r2SCAN+rVV10 with HSE06 band edges run on Pt (001)/PbF2 (111) finished: n-type SBH = 3.17 eV
r2SCAN+rVV10 with HSE06 band edges run on Fm-3m Pt (100) contact on Amm2 BaTiO3 (100) (remark: this method failed a lab check: a barrier's change between two metals on one substrate) finished: n-type SBH = 0.550 eV, p-type SBH = 2.97 eV
r2SCAN+rVV10 with HSE06 band edges run on R-3m Sb (0001) contact on C2/m NiPS3 (001) (remark: this method failed a lab check: a barrier's change between two metals on one substrate) finished: n-type SBH = 0.950 eV, p-type SBH = 2.04 eV
r2SCAN+rVV10 with HSE06 band edges run on Cmcm BaPd(010) on F-43m BP(110) (remark: this method failed a lab check: a barrier's change between two metals on one substrate) finished: n-type SBH = 0.910 eV, p-type SBH = 1.04 eV